When Ba2CdGe2O7 (P-421m) is calculated with hybrid DFT (HSE06), the computed lowest direct bandgap is 4.747 eV.
We ran mBEEF on orthorhombic ordered Ge₀.₅Si₃.₅C (Imm2) and found that its electronic density of states near the Fermi level (within about 0.2 eV) is 0.072 states/eV per atom.
When TiNb2Mn3 (P4/mmm) (+3.6% uniaxial strain along [001], other dimensions held) is calculated with DFT (r2SCAN) (remark: doubtful), the net spin moment is 0.1 μB per atom.
We ran PET-OMat-S (machine-learned potential) on monoclinic lead tin zinc selenide Pb₂SnZnSe₄ (Pm) and found that its lowest zone-center optical phonon frequency (negative if imaginary) is 18.48 cm⁻¹.
We ran MS-B86bl on TmAgSe2 (P-421m) and found that its net spin moment is 0.5 μB per atom.
When trigonal lithium gadolinium antimonide Li₃GdSb₂ (P-3m1) is calculated with PET-OMat-S (machine-learned potential), the Hill-averaged shear modulus G_H is 32.01 GPa, the Hill-averaged Young's modulus is 76.50 GPa, the single-crystal elastic constant C11 is 91.88 GPa, the single-crystal elastic constant C12 is 17.32 GPa, the single-crystal elastic constant C13 is 17.89 GPa and the single-crystal elastic constant C33 is 86.28 GPa.
We ran PBEsol+D3(BJ) on monoclinic C₄O₆ (P2₁/c) (remark: doubtful: it includes the strain energy of another functional's geometry) and found that its formation enthalpy is -0.8 eV/atom.
We ran HSE06+D3(BJ) on orthorhombic Zr₂N₂BrI (Pmm2) and found that its computed lowest direct bandgap is 2.357 eV.
When tetragonal YScCu₂O₂Se₂ (P4mm) is calculated with hybrid DFT (HSE06) (remark: doubtful: it includes the strain energy of another functional's geometry), the formation enthalpy is -2.1 eV/atom.
When La5Ag4Sn (P4/mmm) is calculated with PET-OMat-S (machine-learned potential), the cell volume per atom is 29 Å^3/atom.
When AsS (P63mc) is calculated with r²SCAN+rVV10 (remark: doubtful: it includes the strain energy of another functional's geometry), the total energy with respect to the C2/c structure is 605.9 meV/atom.
We ran DSH on SrBi2O4 (C2/m) (-3% biaxial strain in the (100) plane) and found that its computed band gap is 4.8 eV.